DFT results

MnCu4In intermetallic (space group P63mc), (10-10)-oriented surface; RPBE; OH adsorption energy (RPBE) -0.42 eV; Ead of Cl using RPBE -1.24 eV; difference in adsorption energy (Cl minus OH) calculated with the RPBE functional -0.82 eV